{"compound": "V_O–2H complex near the interface of a-HfO2 on a-In3GaZn2O8", "system": "at a depth of 0.5 Å in amorphous In3GaZn2O8 from interface 2", "method": "HSE06 hybrid DFT", "remark": "one site in one model; shallow levels aren't counted; the passivant doesn't stay bonded at the defect; the defect moves or rebonds away from this site; its depth differs with its charge", "charge state stable throughout the band gap of amorphous In3GaZn2O8 [e]": 4}
{"compound": "substitutional Sn on an In site near the amorphous Al2O3/amorphous In3GaZn2O8 interface", "system": "at a depth of 0.0 Å in amorphous Al2O3 from interface 1", "method": "HISS", "remark": "one site in one model; shallow levels aren't counted", "charge state stable throughout the band gap of amorphous In3GaZn2O8 [e]": 1}